First-principles data

CsLaO₂ [R3m, no. 160] | revTPSS (remark: doubtful) | reciprocal of the direction-averaged inverse hole effective mass: 2.877 mₑ
Mg₂Cd₂HgTe₅ [R3m, no. 160] | TASK | reciprocal of the direction-averaged inverse hole effective mass: 0.280 mₑ